DFT results

- MgScZrN3 (C2/m): DFT-HSE06 theoretical least direct gap 2.24 eV, theoretical band gap with spin-orbit coupling 1.56 eV
- MgCd$_{3}$GeS$_{6}$ (Cc): QSGW with the vertex band gap by QSGW with the vertex 3.51 eV, least direct gap by QSGW with the vertex 3.51 eV
- ordered RuGa$_{0.5}$Al$_{0.5}$ (Fm$\bar{3}$m): DFT-r2SCAN spin polarisation of the current, negative for the minority spin 0.00 %, lowest plasma frequency of any direction 7.23 eV, highest plasma frequency of any direction 7.23 eV, resistivity times mean free path 6.0 10⁻¹⁶ Ω m², resistivity times mean free path, along the best axis 6.0 10⁻¹⁶ Ω m², resistivity times mean free path, along the worst axis 6.0 10⁻¹⁶ Ω m²
- NaBiTe$_{2}$ (Fd$\bar{3}$m): HSE06 with spin-orbit coupling theoretical band gap 0.91 eV
- Na$_{3}$Cd$_{2}$SbO$_{6}$ (C2/m): DFT-r2SCAN bulk modulus 93 GPa
- LaO (P3m1): DFT-r2SCAN net magnetic moment 0.00 μB/atom
- Mg$_{2}$As$_{2}$O$_{7}$ (P2$_{1}$/c): an optimally tuned hybrid (PBE-based, with a spin-orbit correction) theoretical excess of the least direct gap over the band gap, by the optimally tuned hybrid 0.00 eV
- Mn$_{3}$Pd$_{5}$CuPb (Pmm2): DFT-r2SCAN net magnetic moment 0.00 μB/atom